Simulation summary

compound  space group  system  method  result
TiNbGe2Si2  F222  -  r²SCAN+SOC  volume 15.1 Å³ per atom
ZnTiF6  Fm-3m  under biaxial strain of +3% in the (001) plane  MS-PBEl  calculated smallest direct gap 4.751 eV
Mn2Al2Ge  P-3m1  -  DFT-HSE06  net magnetic moment 1.46 μB per atom
NaAu3ZrTe4  P-43m  -  MS1  formation energy -0.56 eV per atom